First-principles data

Calculations on CaIrSn (P4/nmm) (at 4.5 GPa) with r2SCAN+SOC yield a density of states within about 0.2 eV of the Fermi energy of 0.459 states/eV per atom.

With LAK, we obtain for SrIrCoSi₂ (I4̄m2) a density of states within about 0.2 eV of the Fermi energy of 0.277 states/eV per atom.

With r2SCAN+SOC, we obtain for BeGaB (F-43m) a density of states within about 0.2 eV of the Fermi energy of 0.034 states/eV per atom.

With PBEsol+SOC, we obtain for CoAg₂Cu (P4/mmm) a density of states within about 0.2 eV of the Fermi energy of 0.918 states/eV per atom, a maximum spin magnetic moment on a single atom of 1.799 μ_B and a largest magnitude of the atomic orbital moment μ_L of 0.147 μ_B.

With vdW-DF3-opt1, we obtain for RhNiAs (F4̄3m) a density of states within about 0.2 eV of the Fermi energy of 0.631 states/eV per atom and an average Fermi velocity of 4.035 10⁵ m/s.

With hybrid DFT (HSE06), we obtain for Nb5Sn (Cmmm) a density of states within about 0.2 eV of the Fermi energy of 0.631 states/eV per atom.

Calculations on NiAl₃ (Cmcm) with r2SCAN+SOC yield a density of states within about 0.2 eV of the Fermi energy of 0.274 states/eV per atom.

Calculations on NbW₄Mo (C2/m) (uniaxially strained by +3% along [010], zero transverse strain) with TPSS yield a density of states within about 0.2 eV of the Fermi energy of 0.405 states/eV per atom.

Calculations on Ti₂V₂C₃N (Cmmm) with DFT (r2SCAN) yield a density of states within about 0.2 eV of the Fermi energy of 0.420 states/eV per atom.

Calculations on MgZn₂Sb₂ (P3̄m1) with hybrid DFT (HSE06) yield a density of states within about 0.2 eV of the Fermi energy of 0.085 states/eV per atom.

With DFT (LDA), we obtain for CoCuPd₈ (Cmmm) (at 9 GPa) a density of states within about 0.2 eV of the Fermi energy of 1.639 states/eV per atom, a spin polarization around the Fermi energy of -31.83 % and a maximum spin magnetic moment on a single atom of 1.971 μ_B.

With MS2, we obtain for VZn₂ (P6/mmm) (remark: not the ground state; doubtful) a density of states within about 0.2 eV of the Fermi energy of 0.896 states/eV per atom and an average Fermi velocity of 1.935 10⁵ m/s.

Calculations on W₂NbSb (P4₂/mmc) (cell parameters taken from Ta₂NbSb) with DFT (PBEsol) yield a density of states within about 0.2 eV of the Fermi energy of 0.595 states/eV per atom.

With DFT (PBEsol), we obtain for BaAlIn₃ (I4mm) a density of states within about 0.2 eV of the Fermi energy of 0.258 states/eV per atom, a Voigt–Reuss–Hill shear modulus of 23.63 GPa, an E_VRH of 60.32 GPa, an elastic constant C11 of 63.20 GPa, an elastic constant C12 of 35.19 GPa and an elastic constant C13 of 31.31 GPa.

With DFT (LDA), we obtain for NiCoSe2 (R-3m) a density of states within about 0.2 eV of the Fermi energy of 1.013 states/eV per atom, an average Fermi velocity of 1.794 10⁵ m/s, a spin polarization around the Fermi energy of -53.05 % and a maximum spin magnetic moment on a single atom of 0.473 μ_B.

With DFT (LDA), we obtain for rock-salt HgO (Fm3̄m) a density of states within about 0.2 eV of the Fermi energy of 0.392 states/eV per atom and an average Fermi velocity of 3.219 10⁵ m/s.